## EuGe2-type calcium disilicide
DFT (LDA) results
DOS near EF (about ±0.2 eV): 0.208 states/eV per atom
Fermi velocity averaged over the Fermi surface: 6.452 10⁵ m/s
direction-averaged Drude plasma frequency: 3.532 eV
Drude plasma frequency for light polarized in the basal plane: 3.842 eV
Drude plasma frequency for light polarized along c: 2.812 eV
direction-averaged ρλ: 28.36 10⁻¹⁶ Ω m²

## Ti2MoPtSi4 (No. 6), (001)-plane biaxial strain: +2%
DFT-PBEsol results
remark: doubtful: the average over energy may be far from the value at the Fermi level itself, and can even change the other way
DOS near EF (about ±0.2 eV): 0.687 states/eV per atom

## CsCl-type LiAg (Pm-3m), +2% uniaxial strain along [110]
DFT-PBEsol results
DOS near EF (about ±0.2 eV): 0.296 states/eV per atom
E(ε) − E(0): 1.020 meV atom⁻¹
applied uniaxial stress (σ > 0 for tension): 0.946 GPa

## Ni3Sb (No. 166)
DFT-PBEsol results
DOS near EF (about ±0.2 eV): 1.524 states/eV per atom
Fermi velocity averaged over the Fermi surface: 1.768 10⁵ m/s
near-EF spin polarization: -57.99 %
maximum local spin moment: 0.543 μB

## TiSnSe4 (No. 164), (0001) biaxial strain, ε∥ = +1.5%, ε⊥ = 0
DFT (LDA) results
remark: doubtful
DOS near EF (about ±0.2 eV): 0.223 states/eV per atom

## TiNbSi2 (No. 47)
SCAN results
DOS near EF (about ±0.2 eV): 0.514 states/eV per atom
Fermi velocity averaged over the Fermi surface: 5.349 10⁵ m/s

## SrZnVO4 (I4mm)
DFT-r2SCAN results
DOS near EF (about ±0.2 eV): 0.489 states/eV per atom
near-EF spin polarization: 95.85 %
maximum local spin moment: 0.722 μB

## VMnAl2B2 (Amm2), +2% biaxial strain in the (001) plane
DFT-PBE results
DOS near EF (about ±0.2 eV): 0.405 states/eV per atom
near-EF spin polarization: 19.56 %
maximum local spin moment: 1.141 μB

## Zr2N (No. 136), under uniaxial strain of +1.2% in the [001] direction
SCAN results
DOS near EF (about ±0.2 eV): 0.464 states/eV per atom

## ReMoO6 (No. 123), under 2.5 GPa
SCAN results
DOS near EF (about ±0.2 eV): 0.156 states/eV per atom

## Zr3TiSi4 (Pm)
DFT-PBEsol results
DOS near EF (about ±0.2 eV): 0.283 states/eV per atom

## Sr2TiNbO6 (P4/mmm)
DFT-PBEsol results
DOS near EF (about ±0.2 eV): 0.209 states/eV per atom
isotropic shear modulus μ (Hill approximation): 103.3 GPa
modulus of elasticity (Hill average): 261.3 GPa
single-crystal elastic constant C11: 315.6 GPa
single-crystal elastic constant C12: 141.3 GPa
single-crystal elastic constant C13: 97.15 GPa